When a Ti-on-Ta substitution (Ti_Ta) in LiNbO3-type LiTaO3 (1 in 8) is calculated with GGA-PBEsol, the substitutional energy is 2.42 eV.